DFT (r2SCAN) predicts that an O atom (bonded to 1 Ga and 2 Zn; 3.07 Å from the defect) at interstitial H (charge +1; as a hydroxyl; nearest metals Zn at 2.6 Å, Ga at 2.7 Å, In at 2.7 Å, Zn at 2.7 Å and Zn at 2.8 Å) in a-InGaZnO<sub>4</sub> cooled at a rate of 270 × 10¹² K/s (remark: such values missed their lab check; a learned potential made the glass) has a quadrupole coupling C_Q of ¹⁷O of 5.22 MHz and a field-gradient asymmetry η of 0.82.